r2SCAN+rVV10 run on (100)-oriented PdSe₂O₅ surface (C2/c, No. 15), Se-terminated, with 2 O beneath finished: tensile surface stress τ averaged over in-plane directions = -0.1 N/m
r2SCAN run on (101̄4)-oriented Y₂AuAl₆Si₄ surface (R3̄m, No. 166), Si-terminated, with YAl₂ beneath finished: tensile surface stress τ averaged over in-plane directions = 1.4 N/m
r2SCAN+rVV10 run on (101)-oriented CuHg₂GaTe₄ surface (I4̄2m, No. 121), terminated by half a plane of Cu, with Te beneath finished: tensile surface stress τ averaged over in-plane directions = 0.0 N/m
r2SCAN run on (100)-oriented Y₃Cu₄Sn₄ surface (Immm, No. 71), Y₃Cu₄Sn₄-terminated, with Y₃Cu₄Sn₄ beneath finished: tensile surface stress τ averaged over in-plane directions = 1.7 N/m
r2SCAN run on (121)-oriented CrAu₄ surface (I4/m, No. 87), CrAu₄-terminated, with CrAu₄ beneath finished: tensile surface stress τ averaged over in-plane directions = 2.6 N/m
r2SCAN run on (001)-oriented KCr₄O₈ surface (I4/m, No. 87), KCr₄O₈-terminated, with KCr₄O₈ beneath finished: tensile surface stress τ averaged over in-plane directions = -1.5 N/m
r2SCAN run on (112̄0)-oriented Ba₃SrIrO₆ surface (R3̄c, No. 167), terminated by 2 Ba, with 2 O beneath finished: tensile surface stress τ averaged over in-plane directions = 0.7 N/m
r2SCAN run on LaNi2Sn2 (P4/nmm), (101) surface, ending in La over NiSn finished: tensile surface stress τ averaged over in-plane directions = 1.5 N/m